Compound & Symmetry & Method & Remark & Result \\
\hline
TiAg$_{3}$ & I4/mmm, No. 139 & BEEF-vdW & - & net magnetic moment 0.2 μB per atom \\
MnCo$_{2}$Sn$_{3}$ & Cmmm, No. 65 & DFT-PBEsol & - & longitudinal speed of sound in a polycrystal 4.934 km/s; transverse speed of sound in a polycrystal 2.677 km/s; elastic Debye temperature 345.6 K \\
InAl4AsPSb3 & Cm & revTPSS & doubtful: it includes the strain energy of another functional's geometry & formation energy -0.2 eV per atom \\
rock-salt HfN & Fm-3m & DFT-r2SCAN & without LO-TO splitting & highest zone-center phonon frequency 493 cm⁻¹ \\